Crystal & Symmetry & Method & Result \\
\hline
Co4Ni7Rh & P-1 & r²SCAN & average Co Bader charge 0.18 e; average Ni Bader charge -0.05 e; average Rh Bader charge -0.37 e \\
NpInCuSe3 & Cmcm & r2SCAN+rVV10 & average Cu Bader charge 0.32 e; average In Bader charge 0.69 e; average Np Bader charge 1.84 e; average Se Bader charge -0.95 e \\
Ta2Ce2O7Cl2 & C2/m & r2SCAN+U & average Ce Bader charge 2.18 e; average Ta Bader charge 3.02 e; average O Bader charge -1.27 e; average Cl Bader charge -0.74 e \\
RhMnGe & P-62m & r²SCAN & average Mn Bader charge 0.88 e; average Rh Bader charge -0.68 e; average Ge Bader charge -0.19 e \\